Simulation summary

r²SCAN+SOC run on BaF₄Mg(010) surface (Cmcm), 14.4 Å film finished: electron affinity (EA) = 1.02 eV